DFT results

Crystal, Symmetry, Functional, Remark, Mixing energy relative to TaRh and TaAu in the P4/mmm structure [meV per atom]
Ta4RhAu3, I4/mmm, SCAN, doubtful: it includes the strain energy of another functional's geometry, -13.83